Simulation summary

## monoclinic C10H10LiNO3 (C2), free holes
HSE06 + spin-orbit coupling results
remark: The holes are so heavy that they may hop rather than move in bands, which the calculation assumes
Seebeck coefficient (1e+18 cm⁻³ doping, 900 K): 748 μV/K
Seebeck coefficient (1e+19 cm⁻³ doping, 900 K): 549 μV/K
Seebeck coefficient (1e+20 cm⁻³ doping, 900 K): 350 μV/K
Seebeck coefficient (1e+21 cm⁻³ doping, 900 K): 148 μV/K